Computed values

Compound; System; Functional; Remark; Result
clean Mo(110) surface; "reaction C4H11OSi* + H2 → SiMe3(OMe) + H* at a full inhibitor layer of methoxytrimethylsilane (bound by SiMe3(OMe) → SiC4H11O* + ½ H2; 2.6 per nm²), 1.54 nm² of surface per supercell"; rev-vdW-DF2//r2SCAN+rVV10; r2SCAN+rVV10 missed its lab check on layers' densities and losses; "energy of the adsorbed products relative to the separated reactants -0.40 eV; ΔEr for non-interacting reactants going to non-interacting products 0.34 eV; E_des of the gaseous product 0.74 eV"
BH3* → BH2* + H* on Ru(0001) precovered with 5.9 Cl/nm²; slab area 1.02 × 10⁻¹⁴ cm² per cell; RPBE//rev-vdW-DF2; not checked against measurements; energy of reaction with all species adsorbed separately -0.24 eV
amorphous SiO2 with 4.1 OH per nm²; reaction O-H* + MoCl5 → O-MoCl4* + HCl, 1.45 nm² cell; r2SCAN+rVV10; "not checked against measurements; one patch of a glass that a learned potential made; the slab has a lower form"; "energy of the adsorbed products relative to the separated reactants -0.54 eV; ΔEr for non-interacting reactants going to non-interacting products -0.20 eV; E(separated products) − E(separated reactants), with the surface annealed -0.49 eV; E_des of the gaseous product 0.34 eV"
dissociation of adsorbed SiH2F into adsorbed SiHF and H on W(110); -; RPBE//rev-vdW-DF2; not checked against measurements; energy of reaction with all species adsorbed separately -0.39 eV
reaction ScCl* → Sc* + Cl* on Al/Sc-terminated Al3Sc(111) precovered with 12.1 N per nm²; slab area 1.16 × 10⁻¹⁴ cm² per cell; rev-vdW-DF2; "this method puts whole depositions too far uphill; the surface itself rearranges; the layer rearranges into a higher form than its reference, and a lower one may exist; the layer rearranges into a lower form than its reference; the layer has a lower arrangement that the search missed; may include a further rebuilding of the surface"; energy of reaction with all species adsorbed separately 0.49 eV
amorphous Si3N4 with 4.3 NH2 and 4.3 NH per nm²; "reaction tBuCOOH → O2CtBu* + H* (by O-H scission, opening one of the surface's Si-N bonds; tBuCOOH = pivalic acid), 1.16 nm² cell"; ωB97M-V//r2SCAN+rVV10; "not checked against measurements; its edge-sharing tetrahedra may be unusually reactive; one patch of a glass that a learned potential made; the slab has a lower form"; energy of the adsorbed products relative to the separated reactants -1.43 eV
Si0.5Ge0.5(001)-(2×1) at the Si in-plane lattice parameter (ε = −2.0%), otherwise clean; "reaction Si2H5* → SiH(SiH3)* + H* (decomposition of an adsorbed fragment; the group's H moves to a surface Si atom that is three or more bonds from its site, and its Si atom bonds to a surface Si atom that is bonded to its site) at the two atoms of one dimer (Si-Si2H5 and Si-H), slab model with a 2.36 nm² lateral cell"; HSE06-D3(BJ)//r2SCAN+rVV10; "not checked against measurements; one random arrangement of the alloy"; reaction energy, E(products) − E(reactants) 0.38 eV
the reaction Zn(C2H5)(dmap)* → Zn(C2H5)* + dmap* on Cu(111); dmap: 1-dimethylamino-2-propoxide; r2SCAN+rVV10//rev-vdW-DF2; this method puts whole depositions too far uphill; energy of reaction with all species adsorbed separately -0.34 eV
surface reaction *HCl → *Cl + *H on the Rh(111) surface already carrying 4.0 chlorine atoms per nm²; slab area 1.01 × 10⁻¹⁴ cm² per cell; RPBE//rev-vdW-DF2; "not checked against measurements; an adsorbed state may be short-lived"; energy of reaction with all species adsorbed separately -0.83 eV
Langmuir–Hinshelwood step acac(a) + HCOOH(a) → Hacac(a) + HCOO(a) over Ir(211); Hacac: acetylacetone (enol), acac: acetylacetonate; optB88-vdW//rev-vdW-DF2; not checked against measurements; energy of reaction with all species adsorbed separately -0.60 eV
reaction Co(tmeda)* → Co* + tmeda* on Co(0001); tmeda: tetramethylethylenediamine; optB88-vdW//rev-vdW-DF2; this method puts whole depositions too far uphill; energy of reaction with all species adsorbed separately 0.81 eV
adsorbate-free GaP(110); reaction Si (adatom) + Ga (top layer) → Si (top layer) + Ga (adatom) (an adatom's exchange into the top layer), slab model with a 1.25 nm² lateral cell; rev-vdW-DF2//r2SCAN+rVV10; not checked against measurements; reaction energy, E(products) − E(reactants) -1.09 eV